formula	space group	system	method	remark	result
Ga₁₀La₂Pd	-	film with its surfaces parallel to the (101) planes, thickness: approx. 13 Å, indexing: ordered cell, substitution: Al for outermost Ga	HSE06	-	DOS within ~0.2 eV of EF 0.249 states/eV per atom
Bi₂F₂OSr₂Ti₂ (100) surface	I4/mmm	8.1 Å thin film	r2SCAN+SOC	-	DOS within ~0.2 eV of EF 0.404 states/eV per atom
ordered Sr₀.₅Ca₀.₅Ga (010) surface	Amm2	4.1 Å thin film	r2SCAN	doubtful	DOS within ~0.2 eV of EF 0.416 states/eV per atom
Fe₄RuZr₅ (110) surface	P4/mmm	6.7 Å thin film	r2SCAN	-	DOS within ~0.2 eV of EF 0.886 states/eV per atom; spin polarisation near the Fermi level -42.10 %; maximum spin magnetic moment on a single atom 2.655 μ_B